DFT results

1. InP, nearest-neighbor Mg(In)–P(In) pair, defect charge 0, C1 point symmetry: RPBE at r2SCAN's lattice (remark: further local modes may be missing) mean distance from P to 3 P neighbours (for the defect's P, 64-site cell, one k-point) 2.319 Å, mean distance from Mg to 3 P neighbours (for the defect's Mg, 64-site cell, one k-point) 2.509 Å